crystal; symmetry; case; functional; result
half-Heusler LuNiSb; F-43m; -; DFT-PBEsol; "shear modulus (Hill average) 68.46 GPa; Young's modulus (Hill average) 169.8 GPa; elastic constant C11 214.7 GPa; elastic constant C12 55.77 GPa; elastic constant C44 61.96 GPa"
Pd4Cd5; C2/m; -; PET-MAD-S 1.6 (machine-learned potential); "shear modulus (Hill average) 33.73 GPa; Young's modulus (Hill average) 91.56 GPa; Poisson's ratio (Hill average) 0.357; longitudinal speed of sound in a polycrystal 3.801 km/s; transverse speed of sound in a polycrystal 1.792 km/s; elastic Debye temperature 231.9 K"
HfW2C2; R-3m; -; MACE-MPA-0 (machine-learned potential); "shear modulus (Hill average) 146.0 GPa; Young's modulus (Hill average) 381.5 GPa; elastic constant C11 513.0 GPa; elastic constant C12 201.6 GPa; elastic constant C13 251.3 GPa; elastic constant C33 534.2 GPa"
SnSi5; R32; fixed GeSi5 cell; DFT-r2SCAN; "shear modulus (Hill average) 59.19 GPa; Young's modulus (Hill average) 151.1 GPa; elastic constant C11 202.3 GPa; elastic constant C12 74.23 GPa; elastic constant C13 53.94 GPa"